Calculated properties

With HSE06, we obtain for the P_Si–H complex near the Si(001)/Si3N4 interface (9.3 Å deep in Si, measured from interface 1) (remark: one site in one model; this method missed its lab check) an isotropic P-31 hyperfine coupling of the atom with the most spin (charge state +1) of 438.3 MHz.